DFT results

DFT (r2SCAN) run on MnRh3Ti4 (space group P4/mmm), (110) slab, 4.2 Å thick film finished: mean distance to the nearest neighbour = 2.474 Å, distance between the film's outermost nuclei = 2.217 Å, shortest distance between two atoms = 2.379 Å
DFT (PBEsol) run on In2Ir, slab cut parallel to the (110) plane, ca. 9 Å thick, outermost indium exchanged for tin finished: mean distance to the nearest neighbour = 2.693 Å, height between the outermost atoms = 6.675 Å, distance from a replaced site to the nearest atom of the rest of the film = 2.694 Å
r2SCAN+rVV10 run on CoS2O6F2 (cobalt(II) fluorosulfate) (space group P-3), isolated sheet, 2-layer-thick film finished: mean distance to the nearest neighbour = 1.524 Å, height between the outermost atoms = 12.90 Å
DFT (r2SCAN) run on MnPt2Zn8 (space group Immm), (010) slab, 10.5 Å thick film (remark: not the ground state) finished: mean distance to the nearest neighbour = 2.579 Å, distance between the film's outermost nuclei = 9.728 Å, shortest distance between two atoms = 2.526 Å
DFT (r2SCAN) run on CrW3 (space group Fm-3m), (110) slab, 6.5 Å thick film finished: mean distance to the nearest neighbour = 2.617 Å, distance between the film's outermost nuclei = 4.318 Å, shortest distance between two atoms = 2.582 Å
hybrid DFT (HSE06) run on Na2O4PTl (space group I-42m), (100) slab, 5.6 Å thick film finished: mean distance to the nearest neighbour = 1.864 Å, distance between the film's outermost nuclei = 4.683 Å, shortest distance between two atoms = 1.528 Å
DFT (r2SCAN) run on Ag2SiTe3 (space group Imm2), (010) slab, 12.9 Å thick film finished: mean distance to the nearest neighbour = 2.589 Å, distance between the film's outermost nuclei = 10.93 Å, shortest distance between two atoms = 2.458 Å
DFT (r2SCAN) run on Sc3Rh2PdGa3 (space group P-62m), (10-10) surface, 18.6 Å film finished: mean distance to the nearest neighbour = 2.634 Å, distance between the film's outermost nuclei = 16.99 Å, shortest distance between two atoms = 2.574 Å